DFT results

Task: estimate the PET-MAD-S 1.6+D3(BJ) (machine-learned potential) result for an isolated sheet of Sb<sub>2</sub>SeTe<sub>2</sub> (+1% equibiaxial in-plane strain).
Answer: wavenumber of the lowest-lying optical phonon at the Brillouin zone centre (negative if imaginary) 51.88 cm^-1

Q: What does PET-MAD-S 1.6 (machine-learned potential) give for an isolated sheet of GaSe (uniaxially strained by -0.5% along a shortest lattice vector)?
A: The wavenumber of the lowest-lying optical phonon at the Brillouin zone centre (negative if imaginary) is 54.05 cm^-1.

Task: estimate the MACE-MPA-0 (machine-learned potential) result for CuFeP<sub>2</sub>O<sub>7</sub> (space group C2).
Answer: wavenumber of the lowest-lying optical phonon at the Brillouin zone centre (negative if imaginary) 69.96 cm^-1

Q: What does PET-OMat-S (machine-learned potential) give for Mg<sub>3</sub>PCl<sub>3</sub> (space group Pm-3m)?
A: The wavenumber of the lowest-lying optical phonon at the Brillouin zone centre (negative if imaginary) is 86.84 cm^-1.

Task: estimate the PET-OMat-S+D3(BJ) (machine-learned potential) result for Sb2Te3 (space group R-3m) (+4.5% uniaxial strain along [11-20]).
Answer: wavenumber of the lowest-lying optical phonon at the Brillouin zone centre (negative if imaginary) 52.21 cm^-1

Q: What does PET-OMat-S (machine-learned potential) give for CoAu<sub>2</sub>Ag (space group C2/m)?
A: The wavenumber of the lowest-lying optical phonon at the Brillouin zone centre (negative if imaginary) is 70.28 cm^-1.

Q: What does PET-MAD-S 1.6 (machine-learned potential) give for B<sub>4</sub>PAsSb<sub>2</sub> (space group P3m1)?
A: The wavenumber of the lowest-lying optical phonon at the Brillouin zone centre (negative if imaginary) is 84.77 cm^-1.

Q: What does PBEsol+D3(BJ) give for wurtzite BN?
A: The wavenumber of the lowest-lying optical phonon at the Brillouin zone centre (negative if imaginary) is 468.9 cm^-1 and the orientationally averaged electronic relative permittivity ε<sub>r</sub>,∞ is 4.634.
Experiment gives BN (zincblende, F-43m) an electronic permittivity of 4.5.

Q: What does PBEsol+D3 give for Sr<sub>3</sub>PbF<sub>8</sub> (space group Pm-3m)?
A: The wavenumber of the lowest-lying optical phonon at the Brillouin zone centre (negative if imaginary) is 95.51 cm^-1.

Q: What does Stillinger-Weber (force field) give for an isolated sheet of MoSe<sub>2</sub> (uniaxial strain of +2% in the sheet plane, transverse to the shortest primitive vector, no Poisson relaxation)?
A: The wavenumber of the lowest-lying optical phonon at the Brillouin zone centre (negative if imaginary) is 166.3 cm^-1.

Task: estimate the MACE-MPA-0 (machine-learned potential) result for VNbN<sub>2</sub> (space group P321).
Answer: wavenumber of the lowest-lying optical phonon at the Brillouin zone centre (negative if imaginary) -99.61 cm^-1

Task: estimate the SevenNet-l3i5 (machine-learned potential) result for MnHfO<sub>3</sub> (space group R3c).
Answer: wavenumber of the lowest-lying optical phonon at the Brillouin zone centre (negative if imaginary) 117.8 cm^-1

Task: estimate the GGA-PBE result for Be<sub>3</sub>CuO<sub>4</sub> (space group Amm2).
Answer: wavenumber of the lowest-lying optical phonon at the Brillouin zone centre (negative if imaginary) 29.76 cm^-1

Task: estimate the AM05 result for B20 CoSi (space group P213) (+1% biaxial strain in the (001) plane).
Answer: wavenumber of the lowest-lying optical phonon at the Brillouin zone centre (negative if imaginary) 205.9 cm^-1

Q: What does PET-OMat-S (machine-learned potential) give for PtFeNiAl (space group F-43m)?
A: The wavenumber of the lowest-lying optical phonon at the Brillouin zone centre (negative if imaginary) is 86.67 cm^-1.

Task: estimate the r²SCAN result for MoRu (space group P4/mmm).
Answer: wavenumber of the lowest-lying optical phonon at the Brillouin zone centre (negative if imaginary) 156.7 cm^-1

Task: estimate the PET-OMat-S (machine-learned potential) result for LaLi2In (space group Fm-3m).
Answer: wavenumber of the lowest-lying optical phonon at the Brillouin zone centre (negative if imaginary) 92.96 cm^-1

Q: What does SevenNet-l3i5 (machine-learned potential) give for HfNbO4 (space group P21/m) (remark: doubtful: it relaxed to a cell whose proportions differ from the given one's by over 8%)?
A: The wavenumber of the lowest-lying optical phonon at the Brillouin zone centre (negative if imaginary) is 60.33 cm^-1.

Q: What does GGA-PBEsol give for CuAu-type InGaP<sub>2</sub>?
A: The wavenumber of the lowest-lying optical phonon at the Brillouin zone centre (negative if imaginary) is 78.98 cm^-1.

Q: What does GGA-PBE give for an isolated sheet of SnSe<sub>2</sub> (+1.5% equibiaxial in-plane strain)?
A: The wavenumber of the lowest-lying optical phonon at the Brillouin zone centre (negative if imaginary) is 104.6 cm^-1.

Q: What does MACE-MPA-0 (machine-learned potential) give for Pb2TiReO6 (space group Fm-3m)?
A: The wavenumber of the lowest-lying optical phonon at the Brillouin zone centre (negative if imaginary) is -93.66 cm^-1.

Task: estimate the MACE-MPA-0 (machine-learned potential) result for Ca<sub>8</sub>ZnCuO<sub>10</sub> (space group R-3m).
Answer: wavenumber of the lowest-lying optical phonon at the Brillouin zone centre (negative if imaginary) -64.68 cm^-1

Task: estimate the MACE-MPA-0 (machine-learned potential) result for CaLaMn<sub>2</sub>O<sub>6</sub> (space group Fm-3m).
Answer: wavenumber of the lowest-lying optical phonon at the Brillouin zone centre (negative if imaginary) -204.6 cm^-1

Q: What does GGA-PBEsol give for MgGeN<sub>2</sub> (space group P3m1)?
A: The wavenumber of the lowest-lying optical phonon at the Brillouin zone centre (negative if imaginary) is 154.8 cm^-1.